Calculated properties

1. CN adsorbed on hydroxylated α-cristobalite SiO2(101) with 4.9 single Si–OH groups per nm², coverage 0.61 per nm², intact: ωB97M-V//r²SCAN+rVV10 (remark: the same calculation in r2SCAN+rVV10 missed its lab check; at best metastable, as a reacted form is lower in r2SCAN+rVV10) E_ads (negative for stable adsorption) -0.56 eV
2. CHF3 adsorbed on bare α-Al2O3(0001), coverage 0.73 per nm², intact: ωB97M-V//r²SCAN+rVV10 (remark: not checked against measurements) E_ads (negative for stable adsorption) -0.81 eV
3. ZrCl4 adsorbate on a bare silicon (100) substrate, p(2×2) buckled-dimer surface, coverage 0.85 per nm², intact: rev-vdW-DF2//r²SCAN+rVV10 (remark: the same calculation in r2SCAN+rVV10 missed its lab check; partly dissociated, with a bond stretched by over 18%; at best metastable, as a reacted form is lower in r2SCAN+rVV10) E_ads (negative for stable adsorption) -1.51 eV
4. MoCl5 adsorbed on amorphous HfO2 with 6.7 OH per nm², coverage 0.84 per nm², intact: r²SCAN+rVV10 (remark: not checked against measurements; one small patch, and a learned potential made the glass; a bond of the surface opens) E_ads (negative for stable adsorption) -2.87 eV